First-principles data

Compound; System; Theory; Remark; Harmonic wavenumber of the band's lowest mode [cm-1]; Harmonic wavenumber of the band's highest mode [cm-1]; Harmonic wavenumber (as seen by a field normal to the surface) [cm-1]; Harmonic wavenumber (as seen by a field parallel to the surface) [cm-1]
α-cristobalite SiO2(101) slab bearing 4.9 single silanols (≡Si-OH) per square nanometer of surface; "band of the antisymmetric Sn-N stretch of N bonded to two C and Sn (mixed with the skeletal bend at N bonded to two C and Sn; 2 modes per cell) at the reacting site after the step O-SiMe3* + Sn(NMe2)4 → O-Sn(NMe2)3* + SiMe3(NMe2) (earlier: SiMe3(NMe2) binds at O-H and loses NMe2 as HNMe2), 1.6 nm² surface cell"; r2SCAN+rVV10; "such values missed their lab check in r2SCAN+rVV10; the product may have lower forms"; 524; 534; 533; 528